First-principles data

ωB97M-V without VV10//ωB97X-D3(BJ) run on gaseous InCp3, name: tris(cyclopentadienyl)indium (remark: not checked against measurements) finished: mean static electronic polarizability volume α′ = 30.4 Å3